First-principles data

DFT-r2SCAN run on Mo₃N₂ [R-3c, No. 167] finished: compression modulus = 332 GPa
DFT-r2SCAN run on Sc₄Ti₃O₁₂ [P1, No. 1] finished: compression modulus = 181 GPa